## Ga3AlP3As (R3m), (11-20) surface, 3.9 Å film
SCAN results
ionization energy: 5.81 eV

## TaS$_{2}$ (R$\bar{3}$m), sheet, thickness of 4 layers
PBE+D3(BJ) results
average nearest-neighbour interatomic distance: 2.467 Å
thickness d from the bottommost to the topmost atom: 20.76 Å
mean interlayer spacing ⟨d⟩: 5.888 Å

## Ga$_{10}$AlInP$_{10}$As$_{2}$ (P1), Si replacing P (SiP) (site 9 of 10), 1 of 10 replaced
PBEsol results
ΔE$_{sub}$: 1.19 eV

## NbMoSSe$_{3}$ (P3m1), neutral Se vacancy (VSe) (site 1 of 3), supercell of 24 atoms
optB88-vdW results
near-Fermi-level density of states (DOS, window half-width ≈ 0.4 eV): 0.298 states/eV per atom

## ordered Sr$_{0.5}$Ca$_{0.5}$TiO$_{3}$ (I$\bar{4}$2m), (100)-oriented surface, 5.4-Å-thick slab
PBEsol results
ionization energy: 5.68 eV

## WMoSe4 (P-6m2), neutral Mo-on-Se antisite (next to 3 W), 24-atom cell
optB88-vdW results
calculated HOMO-LUMO gap: 0.000 eV

## AgLiS (Cmcm), (100)-oriented surface, 6.8-Å-thick slab
PBE results
ionization energy: 4.97 eV

## PbSbAsO$_{6}$ (P312), (11$\bar{2}$0)-oriented surface, 5.2-Å-thick slab
HSE06@PBE results
calculated minimum direct energy gap: 4.442 eV

## ThRu$_{2}$Ge$_{2}$ (I4/mmm), (100)-oriented surface, 8.5-Å-thick slab
CHGNet 0.3.0 (machine-learned potential) results
specific surface energy: 0.87 J/m^2

## ordered Ge$_{0.7}$Si$_{0.3}$ (Cm), neutral Si vacancy (VSi) (site 1 of 2), Ge-rich environment, 30 atoms per supercell
LDA results
remark: doubtful: it includes the strain energy of another functional's geometry
ΔE$_{f}$: 2.62 eV

## RuNi2Si6 (I4/mmm), (100) surface, 5.8 Å film
PBEsol results
remark: doubtful: it includes the strain energy of another functional's geometry
specific surface energy: 1.63 J/m^2

## Ti$_{7}$C$_{2}$N$_{5}$ (C2/m), (100)-oriented surface, 9.4-Å-thick slab
RPBE results
specific surface energy: 1.86 J/m^2